r²SCAN gives Al3Ti2Hf3 (11-21) (space group P63/mcm) a surface energy of 2.1 J/m2. r2SCAN+U predicts that V3TiO9 (space group Cc) has a shear modulus of 29 GPa and a Young's modulus of 71 GPa.